Computed values

Sr2Zn3Al4Si (P-4m2) by r2SCAN+SOC → density of states within about 0.4 eV of the Fermi level 0.301 states/eV per atom
WPt14Pd (P4/mmm), point defect V_Pt^{0} (site 1 of 5), supercell of 32 atoms by r2SCAN+SOC → density of states within about 0.4 eV of the Fermi level 1.107 states/eV per atom
HfFe4Pt (F-43m) by PBEsol → density of states within about 0.4 eV of the Fermi level 0.983 states/eV per atom, spin polarisation near the Fermi level -22.09 %, largest spin moment on one atom 1.967 μB
Mg2HfPb (P4/mmm) by PBEsol → density of states within about 0.4 eV of the Fermi level 0.504 states/eV per atom